DFT results

At the PBE0-D3(BJ)//ωB97X-D3(BJ) level, the SnI$_3$⁻ + H dissociation channel of electron attachment to an isolated SnHI$_3$ molecule (remark: not checked against measurements) shows a thermochemical threshold energy at 0 K of -1.28 eV. According to r2SCAN-D4//ωB97X-D3(BJ), the gas-phase ion-pair formation e⁻ + SiMe2Et → SiMe2⁻ + C2H5⁺ + e⁻ (remark: not checked against measurements) has a thermochemical threshold energy at 0 K of 10.22 eV.